formula, system, functional, scissile Cl–C bond length in the transition structure [Å]
clean bixbyite In2O3(111) surface, "etch step CCl4(g) → CCl3 (near the surface, with no covalent bond to it) + Cl (on 2 In), where the CCl3 is held as a cation (CCl4 breaking its C-Cl bond), 1.78 nm² cell", r²SCAN+rVV10, 2.55